1. CrIBr2, sheet: r2SCAN meta-GGA (remark: doubtful: it includes the strain energy of another functional's geometry) mixing energy relative to isostructural CrI3 and CrBr3 sheets 6.422 meV per atom